Simulation summary

r2SCAN gives the Ru₄TaZr₂Er (312) surface (space group P4/mmm, #123) a work function of 3.31 eV.
r2SCAN gives the (01-12) surface of TaNb2Mo3 (space group P-3m1) a work function of 4.54 eV.
r2SCAN predicts that the (10-11) surface of BiIrTe6 (space group R-3) has a work function of 4.32 eV.
r²SCAN+rVV10 gives the IrRhY₂Te₂ (110) surface (space group I-42d, #122) a work function of 3.35 eV.
r2SCAN predicts that the Ac₃C₄ (110) surface (space group Cmmm, #65) has a work function of 3.02 eV.
r2SCAN gives the (110) surface of ZrCu (space group P4/nmm) a work function of 4.07 eV.
r2SCAN gives the Sc₃S₄ (100) surface (space group Cmmm, #65) a work function of 4.13 eV.
PBEsol gives the (11-28) surface of ScHf3Be4Ge4 (space group P-3m1) a work function of 4.26 eV.
r2SCAN predicts that the IrAlSr₂O₆ (111) surface (space group Fm-3m, #225) has a work function of 3.30 eV.
r2SCAN predicts that the Pd₃S₂ (10-11) surface (space group R32, #155) has a work function of 4.90 eV.
r2SCAN predicts that the RhPO₄ (112) surface (space group Cmcm, #63) has a work function of 7.05 eV.
r2SCAN gives the (102) surface of Fe2Rh (space group I4/mmm) a work function of 4.39 eV.
r2SCAN gives the Hf₂YCaN₄ (110) surface (space group Imma, #74) a work function of 1.66 eV.
r2SCAN gives the (0001) surface of Li7Si2 (space group P-3m1) a work function of 3.08 eV.
r2SCAN gives the (041) surface of Rh5Si3 (space group Pbam) a work function of 4.88 eV.
r2SCAN predicts that the Ga₇Ni₂Co (111) surface (space group I4/mmm, #139) (ISPIN = 1) has a work function of 4.30 eV.
r2SCAN gives the (111) surface of V2C (space group P42/mnm) a work function of 4.69 eV.
r2SCAN predicts that the Cu₂GeSe₃ (100) surface (space group Pnma, #62) has a work function of 5.36 eV.
r2SCAN predicts that the (0001) surface of Mg4O (space group R-3m) has a work function of 4.01 eV.
r2SCAN gives the (010) surface of Sc3As2Se (space group Immm) a work function of 3.40 eV.
r²SCAN+rVV10 predicts that the HgTe₃ (100) surface (space group Im-3m, #229) has a work function of 4.20 eV.
r2SCAN gives the (10-10) surface of Li2CoSi3 (space group P63/mmc) (no spin) a work function of 3.80 eV.
r2SCAN predicts that the SnInCo₄Mn₂ (10-11) surface (space group R-3m, #166) has a work function of 4.18 eV.
r2SCAN gives the (11-22) surface of delta-AuSn (space group P63/mmc) a work function of 4.43 eV.
r2SCAN gives the GaAuMg (110) surface (space group P4/nmm, #129) a work function of 4.20 eV.
r2SCAN predicts that the B2 InPd (211) surface has a work function of 4.49 eV.
PBEsol predicts that the Pd₂Na₄O (061) surface (space group C2/c, #15) has a work function of 2.29 eV.
r2SCAN gives the Zn₃Ni₃Ge₄ (211) surface (space group Im-3m, #229) (ISPIN = 1) a work function of 4.54 eV.
r2SCAN gives the Be₃Ru (110) surface (space group I4/mmm, #139) a work function of 4.98 eV.
r2SCAN gives the HgAu₃ (10-11) surface (space group P-3m1, #164) a work function of 4.55 eV.
r2SCAN predicts that the CoFeB (011) surface (space group Fmmm, #69) has a work function of 4.40 eV.
r2SCAN gives the Sc₄AsS₃ (100) surface (space group I4/mmm, #139) a work function of 2.95 eV.